DFT results

Calculations on an In vacancy near the interface of pseudomorphic In0.5Ga0.5As on InP(001) (5.1 Å into the In0.5Ga0.5As from interface 1, at a site bonded to 4 As) with TASK (remark: one site in one model; one charge is only metastable; the defect moves or rebonds away from this site; not converged with the cell's size; the same calculation in HSE06 missed its lab check) yield a trap energy E_T − E_V for the +3/+1 transition, with respect to the In₀.₅Ga₀.₅As valence band of -0.14 eV and a trap energy E_T − E_V for the +2/+1 transition, with respect to the In₀.₅Ga₀.₅As valence band of -0.40 eV.
With HISS, we obtain for V_O near the Al₂O₃/In₀.₅Ga₀.₅As(110) interface (4.2 Å into the amorphous Al2O3 from interface 2, the lower (110) face of In0.5Ga0.5As against Al2O3, at a site bonded to 3 Al) (remark: one site in one model; a metastable level in HSE06; the same calculation in HSE06 missed its lab check) a trap energy E_T − E_V for the +1/0 transition, with respect to the In₀.₅Ga₀.₅As valence band of 0.43 eV.